{"compound": "Ag2 In1 La3", "space_group": "No. 123", "method": "BEEF-vdW", "remark": "doubtful: the average over energy may be far from the value at the Fermi level itself, and can even change the other way", "density of states within about 0.2 eV of the Fermi level [states/eV per atom]": 1.172}
{"compound": "CdMg4O5", "space_group": "I-4m2", "method": "DFT (LDA)", "remark": "doubtful", "hole mass (harmonic mean over directions) [m_e]": 1.443}
{"compound": "Au2 S3 Si1", "space_group": "No. 9", "method": "DFT (PBEsol)", "static dielectric constant": 12}
{"compound": "Al2 In2 N1 P3", "space_group": "No. 38", "system": "-1.5% biaxial strain in the (001) plane", "method": "DFT (PBEsol)", "volume [Å³ per atom]": 20}
{"compound": "D022 titanium trialuminide", "space_group": "No. 139", "method": "r²SCAN-L", "formation energy [eV per atom]": -0.4, "observed": "formation enthalpy -145.6 kJ/mol (300 K)"}
{"compound": "C3 Hf1 Nb2", "space_group": "No. 71", "method": "SOGGA", "density of states within about 0.2 eV of the Fermi level [states/eV per atom]": 0.302}
{"compound": "ordered NbAs0.25P0.75", "space_group": "No. 5", "system": "+0.75% biaxial strain in the (001) plane", "method": "PET-OMat-S (machine-learned potential)", "energy relative to the unstrained cell [meV/atom]": 2.258, "mean in-plane stress, positive in tension [GPa]": 2.861}
{"compound": "Be1 Cd4 Mg1 Se5 Te1", "space_group": "No. 8", "method": "hybrid DFT (HSE06)", "mean distance from the Be site to its 4 nearest neighbours [Å]": 2.392}
{"compound": "C1 P1 Sb2 Ti4", "space_group": "No. 164", "method": "DFT (r2SCAN)", "formation energy [eV per atom]": -0.8}
{"compound": "Ag1 Cu2 In1 S4", "space_group": "No. 121", "method": "DFT (LDA)", "remark": "doubtful: it includes the strain energy of another functional's geometry", "formation energy [eV per atom]": -0.4}
{"compound": "Cr2 Fe1 Mo1", "space_group": "No. 166", "method": "MACE-MPA-0 (machine-learned potential)", "bulk modulus [GPa]": 216}
{"compound": "ordered RbHgTe0.5Se0.5", "space_group": "No. 12", "method": "DFT (PBEsol)", "hole mass (harmonic mean over directions) [m_e]": 0.656}